DFT results

Y₂Sc₄Te₉ (P3̄c1) by r2SCAN+rVV10 -> ⟨V_Bader⟩(Y) 16.3 Å³, ⟨V_Bader⟩(Sc) 11.9 Å³, ⟨V_Bader⟩(Te) 44.1 Å³
YFeNiGe₂ (I4̄m2) by DFT-r2SCAN -> ⟨V_Bader⟩(Y) 15.4 Å³, ⟨V_Bader⟩(Fe) 13.5 Å³, ⟨V_Bader⟩(Ni) 14.3 Å³, ⟨V_Bader⟩(Ge) 19.2 Å³
NbSn₅ (Pmma) by DFT-r2SCAN -> ⟨V_Bader⟩(Nb) 17.8 Å³, ⟨V_Bader⟩(Sn) 26.2 Å³
Y₂Pt₃In₅ (Cmc2₁) by DFT-r2SCAN -> ⟨V_Bader⟩(Y) 16.1 Å³, ⟨V_Bader⟩(Pt) 26.7 Å³, ⟨V_Bader⟩(In) 20.5 Å³
BaSnSi3O9 (P-6c2) by DFT-r2SCAN -> ⟨V_Bader⟩(Ba) 26.4 Å³, ⟨V_Bader⟩(Sn) 9.4 Å³, ⟨V_Bader⟩(Si) 2.8 Å³, ⟨V_Bader⟩(O) 16.4 Å³
ScV₄Ru₅ (P4/mmm) by DFT-r2SCAN -> ⟨V_Bader⟩(Sc) 9.7 Å³, ⟨V_Bader⟩(V) 9.4 Å³, ⟨V_Bader⟩(Ru) 18.5 Å³
PdSeO₃ (Pnma) by DFT-r2SCAN -> ⟨V_Bader⟩(Pd) 17.2 Å³, ⟨V_Bader⟩(Se) 14.3 Å³, ⟨V_Bader⟩(O) 12.7 Å³
Ba₂ScTaSe₆ (R3̄m) by r2SCAN+rVV10 -> ⟨V_Bader⟩(Ba) 28.6 Å³, ⟨V_Bader⟩(Sc) 10.1 Å³, ⟨V_Bader⟩(Ta) 12.8 Å³, ⟨V_Bader⟩(Se) 32.3 Å³
Tl4NpO5 (I4/m) by r2SCAN+U -> ⟨V_Bader⟩(Tl) 27.6 Å³, ⟨V_Bader⟩(Np) 13.8 Å³, ⟨V_Bader⟩(O) 14.0 Å³
Y2GeTe4 (C2/m) by r2SCAN+rVV10 -> ⟨V_Bader⟩(Y) 16.4 Å³, ⟨V_Bader⟩(Ge) 20.2 Å³, ⟨V_Bader⟩(Te) 43.8 Å³
Y4Rh3Au (P4/mmm) by DFT-r2SCAN -> ⟨V_Bader⟩(Y) 14.8 Å³, ⟨V_Bader⟩(Rh) 26.0 Å³, ⟨V_Bader⟩(Au) 28.6 Å³
MgNiPdSn (F4̄3m) by DFT-r2SCAN -> ⟨V_Bader⟩(Mg) 5.4 Å³, ⟨V_Bader⟩(Ni) 16.4 Å³, ⟨V_Bader⟩(Pd) 21.0 Å³, ⟨V_Bader⟩(Sn) 19.5 Å³
K3Ce2PuSe6 (C2/m) by r2SCAN+rVV10 -> ⟨V_Bader⟩(K) 21.6 Å³, ⟨V_Bader⟩(Ce) 21.5 Å³, ⟨V_Bader⟩(Pu) 22.0 Å³, ⟨V_Bader⟩(Se) 39.8 Å³
Sc₂MnAg (P4/mmm) by DFT-r2SCAN -> ⟨V_Bader⟩(Sc) 12.6 Å³, ⟨V_Bader⟩(Mn) 25.3 Å³, ⟨V_Bader⟩(Ag) 28.0 Å³
Sr2Ti6O11N2 (Cm) by DFT-r2SCAN -> ⟨V_Bader⟩(Sr) 17.7 Å³, ⟨V_Bader⟩(Ti) 7.1 Å³, ⟨V_Bader⟩(O) 13.9 Å³, ⟨V_Bader⟩(N) 14.0 Å³
CaC2-type LuC2 (I4/mmm) by DFT-r2SCAN -> ⟨V_Bader⟩(Lu) 12.6 Å³, ⟨V_Bader⟩(C) 12.7 Å³